Calculations on F6In2Si (Fm-3m) with r²SCAN yield a calculated smallest valence-to-conduction band separation at the same k-point of 4.09 eV. Calculations on Ag2GeMgO4 (C2/m) with HSE yield a calculated band gap of 1.95 eV. With r²SCAN, we obtain for InIrLa (P-62m) a formation energy of -0.77 eV atom⁻¹. With r2SCAN+rVV10, we obtain for MgAl2Se4 (R-3m) a bulk modulus B_0 of 37 GPa.